| compound | space group | system | functional | remark | highest stable charge [e] | lowest stable charge [e] |
|---|---|---|---|---|---|---|
| Bi3 Sb1 Te6 | R-3m | Na at an interstitial site, chemically ordered alloy | DD-RSH-CAM | a lower state may be missing; this method missed its lab check | 1 | 0.00 |
| ceria (ceric oxide) | Fm-3m | Fe at an interstitial site | DD-RSH-CAM | a lower state may be missing; a further charge may be stable; this method missed its lab check | 6 | 0.00 |